Calculated properties

- TaW3Ge4Si4 (Cm): DFT (PBEsol) atomic volume 14.4 Å³/atom
- TaNb3N4 (Imm2), (100) surface, 5.9 Å film: DFT (PBE) average DOS within approximately ±0.2 eV of the Fermi level 0.648 states/eV per atom
- AuNiSn₈ (#21), (0 1 0)-oriented surface, 17.1 Å thick film: DFT (PBEsol) work function φ 4.00 eV
- As₄ScTh₃ (#221): PET-MAD-S 1.6 (machine-learned potential) incompressibility 92 GPa
- Br₃Cl₃Cs₂Ti (#160), (112̄0)-oriented surface, 3.7 Å thick film: r2SCAN+rVV10 CBM depth below vacuum 4.49 eV
- AsFeLi, thin film exposing the (100) face, approx. thickness 8 Å, Ag instead of the outermost Li: DFT (PBE) average DOS within approximately ±0.2 eV of the Fermi level 0.731 states/eV per atom, spin polarization near EF -32.22 %, largest on-site spin moment 2.155 μ_B
- rhombohedral LiNbO₃ (#161), (112̄0)-oriented surface, 5.2 Å thick film: DFT (LDA) CBM depth below vacuum 3.10 eV [measured: LiNbO3 (R3c): electron affinity = 1.5 eV]
- S₂Si (#137), 2D sheet, layer count 4: rSCAN (remark: doubtful) reciprocal of the direction-averaged inverse hole effective mass 0.625 m₀
- SnBiSbTe4 (R3m), sheet, 1 layer: rev-vdW-DF2 (remark: doubtful) ionization potential (IP) 5.21 eV
- L12 CuPt3 (Pm-3m): revPBE incompressibility 203 GPa
- Al₃GaN₃P (#156): DFT (PBEsol) average DOS within approximately ±0.2 eV of the Fermi level 0.070 states/eV per atom
- Si₈Ti₃W (#5): DFT (PBEsol) average DOS within approximately ±0.4 eV of the Fermi level 0.410 states/eV per atom
- O₈Pb₆Si (#186), neutral interstitial Li atom (Liᵢ), 30-site supercell, all Δμ = 0 relative to the elemental phases: rVV10 (remark: doubtful: it includes the strain energy of another functional's geometry) formation energy E_f -1.67 eV
- NTi₃Zn₃ (#227), C on the N site (C_N), 1 in every 4 substituted: DFT (r2SCAN) average DOS within approximately ±0.4 eV of the Fermi level 0.670 states/eV per atom
- wurtzite GaN (#186), Sn on the Ga site (Sn_Ga), 1 in every 18 substituted: DFT (PBEsol) substitutional energy 2.96 eV
- O₆Pb₂TiZr (#38): DFT (LDA) (remark: doubtful: it includes the strain energy of another functional's geometry) formation energy per atom -2.70 eV/atom
- AlN₄Sc₂Y (#8): hybrid DFT (HSE06) theoretical minimum direct band gap 2.392 eV
- C₃Ge₃NbSi₅ (#156): DFT (PBE) a 3.469 Å, unit-cell edge length c 18.39 Å
- S₄Se₂Sn₃ (#2): HSE06@PBE theoretical minimum direct band gap 1.811 eV
- CoNiBr4 (P2/m), sheet, 2 layers: RPBE largest on-site spin moment 2.416 μ_B
- InB3Sb4 (Pmm2): DFT (PBE) a 3.833 Å, unit cell dimension b 8.120 Å, unit-cell edge length c 5.648 Å, crystal density 5.991 g/cm³, mean NN distance 2.375 Å, average distance from In to its 4 nearest neighbors 2.765 Å
- beta-B₂Mo, (112̄0)-oriented surface, 4.5 Å thick film: DFT (LDA) work function φ 5.33 eV
- C₂SiTa (#156), neutral C self-interstitial (Cᵢ), 36-atom simulation cell: RPBE average DOS within approximately ±0.4 eV of the Fermi level 0.302 states/eV per atom
- Al₂SSe (#160), 2D sheet, 1 monolayer: PBE+D3(BJ) formation energy per atom -0.73 eV/atom